AuCuMgPd (space group F-43m), 197Au Mössbauer resonance / r2SCAN meta-GGA / Au quadrupole splitting 0.00 mm/s
AuCuGaTi (space group F-43m), 197Au Mössbauer resonance / r2SCAN meta-GGA / Au quadrupole splitting 0.00 mm/s
LaAuZnIn (space group F-43m), 197Au Mössbauer spectrum / r2SCAN meta-GGA / Au quadrupole splitting 0.00 mm/s
Heusler LaAu2In (space group Fm-3m), 197Au Mössbauer spectrum / r2SCAN meta-GGA / Au quadrupole splitting 0.00 mm/s
AuNiPdSn (space group F-43m), 197Au Mössbauer resonance / r2SCAN meta-GGA / Au quadrupole splitting 0.00 mm/s
AuNi₄Tm (space group F-43m), 197Au Mössbauer resonance / r2SCAN meta-GGA / Au quadrupole splitting 0.00 mm/s
AuPd₄Se₈ (space group F-43m), 197Au Mössbauer resonance / r2SCAN meta-GGA / Au quadrupole splitting 0.00 mm/s
AuZn₂Zr (space group F-43m), 197Au Mössbauer resonance / r2SCAN meta-GGA / Au quadrupole splitting 0.00 mm/s
Li2AuGe (space group F-43m), 197Au Mössbauer spectrum / r2SCAN meta-GGA / Au quadrupole splitting 0.00 mm/s
AgAuInZr (space group F-43m), 197Au Mössbauer resonance / r2SCAN meta-GGA / Au quadrupole splitting 0.00 mm/s
cubic perovskite AuCl₃Cs, 197Au Mössbauer resonance / r2SCAN+rVV10 / Au quadrupole splitting 0.00 mm/s
AuBiMg (space group F-43m), 197Au Mössbauer resonance / r2SCAN+rVV10 / Au quadrupole splitting 0.00 mm/s
AlAu₂Cu (space group Fm-3m), 197Au Mössbauer resonance / r2SCAN meta-GGA / Au quadrupole splitting 0.00 mm/s
MnCuAuGa (space group F-43m), 197Au Mössbauer spectrum / r2SCAN meta-GGA / Au quadrupole splitting 0.00 mm/s
AuNb₆Pt (space group Pm-3), 197Au Mössbauer resonance / r2SCAN meta-GGA / Au quadrupole splitting 0.00 mm/s
CrSnTe₄ (space group Imma), 119Sn Mössbauer resonance / r2SCAN+rVV10 / Sn quadrupole splitting 0.35 mm/s
AuNiSn (space group F-43m), 197Au Mössbauer resonance / r2SCAN meta-GGA / Au quadrupole splitting 0.00 mm/s
AuIn₇ (space group Fm-3m), 197Au Mössbauer resonance / r2SCAN meta-GGA / Au quadrupole splitting 0.00 mm/s
AuInSc₂ (space group Fm-3m), 197Au Mössbauer resonance / r2SCAN meta-GGA / Au quadrupole splitting 0.00 mm/s
Au₂MgY (space group Fm-3m), 197Au Mössbauer resonance / r2SCAN meta-GGA / Au quadrupole splitting 0.00 mm/s
HoCu4Au (space group F-43m), 197Au Mössbauer spectrum / r2SCAN meta-GGA / Au quadrupole splitting 0.00 mm/s
ZnMnSnSe4 (space group Imma), 119Sn Mössbauer spectrum / r2SCAN meta-GGA / Sn quadrupole splitting 0.23 mm/s / electric field gradient (EFG) Vzz at tin nuclei -2.70 ×10²¹ V/m² / electric field gradient asymmetry η at the tin nucleus 0.41
AuNi₄Tb (space group F-43m), 197Au Mössbauer resonance / r2SCAN meta-GGA / Au quadrupole splitting 0.00 mm/s
AlAuZn (space group F-43m), 197Au Mössbauer resonance / r2SCAN meta-GGA / Au quadrupole splitting 0.00 mm/s
AuCa₃N (space group Pm-3m), 197Au Mössbauer resonance / r2SCAN meta-GGA / Au quadrupole splitting 0.00 mm/s
Mg2CuAu (space group Fm-3m), 197Au Mössbauer spectrum / r2SCAN meta-GGA / Au quadrupole splitting 0.00 mm/s
AuInPdTi (space group F-43m), 197Au Mössbauer resonance / r2SCAN meta-GGA / Au quadrupole splitting 0.00 mm/s
AuBaMg₃ (space group Pm-3m), 197Au Mössbauer resonance / r2SCAN meta-GGA / Au quadrupole splitting 0.00 mm/s
YAu2Cd (space group Fm-3m), 197Au Mössbauer spectrum / r2SCAN meta-GGA / Au quadrupole splitting 0.00 mm/s
Au₂HfMg (space group Fm-3m), 197Au Mössbauer resonance / r2SCAN meta-GGA / Au quadrupole splitting 0.00 mm/s
HfAu2Zn (space group Fm-3m), 197Au Mössbauer spectrum / r2SCAN meta-GGA / Au quadrupole splitting 0.00 mm/s
PuRbS₃Sn (space group P2₁/m), 119Sn Mössbauer resonance / r2SCAN+rVV10 / Sn quadrupole splitting 1.12 mm/s / electric field gradient (EFG) Vzz at tin nuclei -13.6 ×10²¹ V/m²